{"formula": "Rb8As2Te", "sg": "Immm, orthorhombic", "xc": "r2SCAN+rVV10", "energy spacing of the two uppermost valence bands [eV]": 0.00}
{"formula": "InPSe3S", "sg": "P1", "xc": "r2SCAN+rVV10", "energy spacing of the two uppermost valence bands [eV]": 0.51}
{"formula": "rhombohedral sodium azide", "xc": "r2SCAN meta-GGA", "energy spacing of the two uppermost valence bands [eV]": 0.00}
{"formula": "Cs2SiSeS2", "sg": "C2/m, monoclinic", "xc": "r2SCAN+rVV10", "energy spacing of the two uppermost valence bands [eV]": 0.03}
{"formula": "C11H18Cl3N2NbO2", "sg": "P-1, triclinic", "xc": "r2SCAN+rVV10", "energy spacing of the two uppermost valence bands [eV]": 0.00}
{"formula": "Tl3BeF5", "sg": "I4/mcm, tetragonal", "xc": "r2SCAN meta-GGA", "energy spacing of the two uppermost valence bands [eV]": 0.00}
{"formula": "Cs3Al2P3", "sg": "P2_1/m, monoclinic", "xc": "r2SCAN+rVV10", "energy spacing of the two uppermost valence bands [eV]": 0.00}
{"formula": "Cs2Y2SeS3", "sg": "P3m1, trigonal", "xc": "r2SCAN+rVV10", "energy spacing of the two uppermost valence bands [eV]": 0.00}